L10 IrTi was studied in optB88-vdW, where its DOS within ~0.2 eV of E_F equals 1.068 states/eV per atom, its ⟨v_F⟩ equals 4.036 10⁵ m/s, its intraband plasma frequency ω_p (isotropic average) equals 6.190 eV, its Drude ħω_p (ab-plane component) equals 5.803 eV, its bare c-axis plasma frequency ω_p,c equals 6.901 eV and its mean ρ_0 × λ over crystal directions equals 6.274 10⁻¹⁶ Ω m². Within WC, monoclinic SiSnTi4 in C2/m is found to have a DOS within ~0.2 eV of E_F of 0.824 states/eV per atom. Within r2SCAN, hexagonal Al3Li2NiY3 in P-62m is found to have a DOS within ~0.2 eV of E_F of 0.502 states/eV per atom, a spin polarization near E_F of -23.79 % and a maximum site-projected spin moment of 0.223 Bohr magnetons. Within HSE06, hexagonal Al2CMo2 in P6_3/mmc is found to have a DOS within ~0.2 eV of E_F of 0.244 states/eV per atom. hexagonal AuCu3 in P6_3/mmc (on the lattice of PdCu3) was studied in LDA, where its DOS within ~0.2 eV of E_F equals 0.305 states/eV per atom. trigonal Ge3S2Se4 in P-3m1 was studied in LDA, where its DOS within ~0.2 eV of E_F equals 0.236 states/eV per atom, its VRH shear modulus G equals 20.91 GPa, its Young's modulus (Voigt–Reuss–Hill average) equals 53.84 GPa, its elastic stiffness constant C11 equals 129.9 GPa, its elastic stiffness constant C12 equals 52.88 GPa and its elastic stiffness constant C13 equals 20.72 GPa. Within vdW-DF3-opt2, MoSi2-type PdTi2 (-1.5% biaxial strain in the (110) plane) is found to have a DOS within ~0.2 eV of E_F of 0.614 states/eV per atom, a ⟨v_F⟩ of 4.198 10⁵ m/s, a strain energy E_s of 5.372 meV per atom and an average in-plane stress (tensile positive) of -3.806 GPa. monoclinic molybdenum diarsenide (MoAs2) in C2/m (+1.6% biaxial strain in the (001) plane) was studied in r2SCAN, where its DOS within ~0.2 eV of E_F equals 0.379 states/eV per atom, its strain energy E_s equals 7.416 meV per atom and its average in-plane stress (tensile positive) equals 4.202 GPa. Within vdW-DF2, tetragonal MoNW in P4/nmm is found to have a DOS within ~0.2 eV of E_F of 0.483 states/eV per atom. tetragonal GaMg4Pd in I422 was studied in r2SCAN, where its DOS within ~0.2 eV of E_F equals 0.314 states/eV per atom. Within vdW-DF-cx, trigonal Ge2HfN2Zr3 in P3m1 (on the lattice of HfZr3Sn2N2) is found to have a DOS within ~0.2 eV of E_F of 0.421 states/eV per atom. Within vdW-DF3-opt1, hexagonal Al3CuGa2Mg3 in P-62m is found to have a DOS within ~0.2 eV of E_F of 0.299 states/eV per atom. Within HISS, tetragonal Ag4CuSi in P4/mmm is found to have a DOS within ~0.2 eV of E_F of 0.243 states/eV per atom. Within PBEsol, trigonal Ni3Sr2 in P-3m1 is found to have a DOS within ~0.2 eV of E_F of 0.871 states/eV per atom, a VRH shear modulus G of 19.19 GPa, a Young's modulus (Voigt–Reuss–Hill average) of 49.70 GPa, an elastic stiffness constant C11 of 127.3 GPa, an elastic stiffness constant C12 of 40.58 GPa and an elastic stiffness constant C13 of 7.09 GPa. Within r2SCAN, tetragonal As2GeSn in I-42d (remark: doubtful: it relaxed to a cell whose proportions differ from the given one's by over 8%) is found to have a DOS within ~0.2 eV of E_F of 0.256 states/eV per atom, an elastic stiffness constant C11 of 89.93 GPa, an elastic stiffness constant C12 of 50.48 GPa, an elastic stiffness constant C13 of 35.10 GPa, an elastic stiffness constant C33 of 30.13 GPa and an elastic stiffness constant C44 of 18.09 GPa. Within PBEsol, cubic C3GeSi4 in P-43m (+1% biaxial strain in the (001) plane) is found to have a DOS within ~0.2 eV of E_F of 0.135 states/eV per atom, a strain energy E_s of 2.156 meV per atom and an average in-plane stress (tensile positive) of 2.859 GPa.